Formula, Symmetry, Case, Method, Calculated band gap E_g [eV]
tetragonal Mg₃PtAu₂, P4/mmm, "(101) surface plane, 12.1 Å film", BEEF-vdW, 0.0
hexagonal RbMo₃Se₃, P6₃/m, "(0001) surface plane, 4.5 Å film", HSE06, 0.7
tetragonal LaIrGe₂Si, I4mm, "(100) surface plane, 4.4 Å film", vdW-DF2, 0.0
hexagonal Y₃NiIn₅, P6̄2m, "(101̄0) surface plane, 12.8 Å film", vdW-DF-cx, 0.0
Ti2SnS4Te2, Cm, -, rVV10, 0.0
Ga2SeS4, I4/m, -, HSE06, 3.1
tetragonal ordered Mg₀.₄Zn₀.₆Te, I4̄m2, -, r2SCAN, 2.1
Cs2CaCl2I2, I4/mmm, -, PBEsol, 4.3